DFT results

| Formula | Space group | Case | Functional | Remark | Result | measured |
|---|---|---|---|---|---|---|
| orthorhombic K<sub>2</sub>AgVTe<sub>4</sub> | Fddd | - | PET-OMat-S+D3(BJ) (machine-learned potential) | - | volume 32.4 A^3/atom | - |
| tetragonal In<sub>5</sub>P<sub>3</sub>As<sub>2</sub> | I-4m2 | uniaxially strained by -1% along [100] | PBE | - | strain energy 0.672 meV/atom; uniaxial stress (+ tensile, − compressive) -0.774 GPa | - |
| SiCN2H5BrCl2 | Pmm2 | at 2 GPa | rev-vdW-DF2 | - | reciprocal of the direction-averaged inverse hole effective mass 0.178 mₑ | - |
| tetragonal GaAl<sub>2</sub>P<sub>3</sub> | I-4m2 | - | PBE | - | ΔE<sub>f</sub> -0.56 eV/atom | - |
| ZnSnO2 | Imma | - | LDA | doubtful: it includes the strain energy of another functional's geometry | ΔE<sub>f</sub> -1.39 eV/atom | - |
| monoclinic InGaAlP<sub>3</sub> | Cm | at 1 gigapascals | r2SCAN | - | volume 21.9 A^3/atom | - |
| TaSiC2 | Pmm2 | - | PBE | - | N(E) within ~0.2 eV of E<sub>F</sub> 0.357 states/eV per atom | - |
| wurtzite AlP | P63mc | - | HSE06@PBE | - | computed direct band gap 3.233 eV | AlP (zincblende, F-43m): smallest direct gap 3.63 eV (4 K, optical) |